DFT results

- Fe₃O₄ (I4₁/amd, tetragonal): PBEsol density of states within about 0.4 eV of the Fermi energy 0.861 states/eV per atom, spin polarisation near the Fermi level -94.03 %, maximum site-projected spin moment 3.148 Bohr magnetons [experiment: Fe3O4 (Fd-3m): ordered moment 3.82 μB (for Fe, A site, polarized neutron diffraction)]
- ZrPtIn5 (P4/mmm), neutral C interstitial, 28-atom cell: TM density of states within about 0.4 eV of the Fermi energy 0.415 states/eV per atom